Task: estimate the r2SCAN+U result for weberite-type InNiNa2F7 (Pnma).
Answer: splitting between the top valence band and the next same-spin band 0.00 eV

Task: estimate the r2SCAN+rVV10 result for trigonal elemental selenium.
Answer: elastic shear modulus 11.6 GPa, E 29.3 GPa, Poisson's ratio 0.26, mass density 4.88 g/cm³, bulk modulus −V(∂P/∂V) 14.8 GPa and universal elastic anisotropy index 7.8
In the lab, it shows a shear modulus of 6.46 GPa (gray), a Young's modulus of 23.4 GPa (hexagonal, isotropic average from single-crystal elastic constants, ultrasonics), a Poisson's ratio of 0.27 (trigonal, isotropic value calculated from elastic data), a density of 4.81 g/cm³ (gray (metallic), hexagonal, 293 K) and a bulk modulus of 9.1 GPa (hexagonal, 298 K).